- C8H8DyNO9(100) slab (No. 2), top layer H (out of HO), then H, H, O (out of HO) and CH: r2SCAN+rVV10 shift of the outer H atoms toward the vacuum, relative to the slab midplane -0.24 Å
- Ag2 Sn1 Sr2(110) slab (No. 15), top layer a half-occupied layer of Sr, then Ag: DFT-r2SCAN shift of the outer Sr atoms toward the vacuum, relative to the slab midplane -0.14 Å
- S3 Sb2(20-1) slab (No. 12), top layer SbS, then SbS and S: r2SCAN+rVV10 shift of the outer Sb atoms toward the vacuum, relative to the slab midplane 0.16 Å, shift of the outer S atoms toward the vacuum, relative to the slab midplane 0.12 Å
- Ag1 F12 Sb2(001) slab (No. 2), top layer F, then F and SbF: r2SCAN+rVV10 (remark: The electron affinity lies outside the usual range, so it may be wrong) shift of the outer F atoms toward the vacuum, relative to the slab midplane 0.01 Å
- C1 Ni3(10-10) slab (No. 167), top layer C1 Ni3, then C1 Ni3: DFT-r2SCAN shift of the outer Ni atoms toward the vacuum, relative to the slab midplane -0.15 Å, shift of the outer C atoms toward the vacuum, relative to the slab midplane -0.04 Å
- monoclinic MoO2 (P21/c), (11-1) surface, ending in O over O and Mo4O4: DFT-r2SCAN shift of the outer O atoms toward the vacuum, relative to the slab midplane -0.21 Å
- Ca2 O16 Zr7(01-12) slab (No. 148), top layer O, then O and Zr: DFT-r2SCAN shift of the outer O atoms toward the vacuum, relative to the slab midplane 0.10 Å
- Y3RhSi2 (Pnma), (100) surface, ending in Si over Y: DFT-r2SCAN shift of the outer Si atoms toward the vacuum, relative to the slab midplane -0.20 Å
- TaV2O6 (P42/mnm), (100) surface, ending in 3 O over TaV2: DFT-r2SCAN shift of the outer O atoms toward the vacuum, relative to the slab midplane 0.06 Å
- Hf2 Ni1 P1(10-1) slab (No. 11), top layer 2 Hf, then NiP: DFT-r2SCAN shift of the outer Hf atoms toward the vacuum, relative to the slab midplane -0.14 Å
- Co2 In1 U2(201) slab (No. 127), top layer Co, then U: DFT-r2SCAN shift of the outer Co atoms toward the vacuum, relative to the slab midplane -0.74 Å
- Nb3Rh (Pm-3n), (110) surface, ending in half a plane of Nb over Nb and Rh: DFT-r2SCAN shift of the outer Nb atoms toward the vacuum, relative to the slab midplane -0.28 Å
- Ag2 Ge1 Mg1 O4(100) slab (No. 82), top layer O, then O and Ag2MgGe: DFT-r2SCAN shift of the outer O atoms toward the vacuum, relative to the slab midplane -0.37 Å
- Ni2 Sn1 Y2(011) slab (No. 71), top layer YNi, then Sn: DFT-r2SCAN shift of the outer Ni atoms toward the vacuum, relative to the slab midplane -0.32 Å, shift of the outer Y atoms toward the vacuum, relative to the slab midplane -0.04 Å
- tetragonal perovskite SrTaO2N(101) slab, top layer a half-occupied layer of SrN, then O: DFT-r2SCAN shift of the outer Sr atoms toward the vacuum, relative to the slab midplane 0.14 Å, shift of the outer N atoms toward the vacuum, relative to the slab midplane -0.16 Å
- Cu4 Si4 Zr3(100) slab (No. 71), top layer Cu4 Si4 Zr3, then Cu4 Si4 Zr3: DFT-r2SCAN shift of the outer Si atoms toward the vacuum, relative to the slab midplane 0.10 Å, shift of the outer Cu atoms toward the vacuum, relative to the slab midplane -0.04 Å
- In1 Nb1 Ru2(110) slab (No. 225), top layer In1 Nb1 Ru2, then In1 Nb1 Ru2: DFT-r2SCAN shift of the outer Ru atoms toward the vacuum, relative to the slab midplane -0.15 Å, shift of the outer Nb atoms toward the vacuum, relative to the slab midplane -0.15 Å, shift of the outer In atoms toward the vacuum, relative to the slab midplane 0.39 Å
- rock salt BaO(210) slab, top layer a half-occupied layer of BaO, then BaO: DFT-r2SCAN shift of the outer Ba atoms toward the vacuum, relative to the slab midplane -0.03 Å, shift of the outer O atoms toward the vacuum, relative to the slab midplane -0.26 Å
- Ca3 Mg1 Pd3(100) slab (No. 63), top layer Ca3 Mg1 Pd3, then Ca3 Mg1 Pd3: DFT-r2SCAN shift of the outer Mg atoms toward the vacuum, relative to the slab midplane 0.03 Å, shift of the outer Pd atoms toward the vacuum, relative to the slab midplane -0.16 Å
- Rb2CdCl4 (I4/mmm), (110) surface, ending in half a plane of Cl over Rb2CdCl2: r2SCAN+rVV10 shift of the outer Cl atoms toward the vacuum, relative to the slab midplane -0.20 Å
- Nb1 Zn1 Zr2(101) slab (No. 123), top layer a half-occupied layer of Nb, then Zr: DFT-r2SCAN shift of the outer Nb atoms toward the vacuum, relative to the slab midplane -0.33 Å
- B2 LiHg(110) slab, top layer LiHg, then LiHg: DFT-r2SCAN shift of the outer Li atoms toward the vacuum, relative to the slab midplane 0.06 Å, shift of the outer Hg atoms toward the vacuum, relative to the slab midplane -0.13 Å
- Ga1 Sn3 Zr5(10-11) slab (No. 193), top layer a half-occupied layer of Zr2Ga, then Sn: DFT-r2SCAN shift of the outer Zr atoms toward the vacuum, relative to the slab midplane -0.30 Å, shift of the outer Ga atoms toward the vacuum, relative to the slab midplane 0.13 Å
- As4 Ca3 Ga2(100) slab (No. 58), top layer a half-occupied layer of Ca, then Ga: DFT-r2SCAN shift of the outer Ca atoms toward the vacuum, relative to the slab midplane -0.28 Å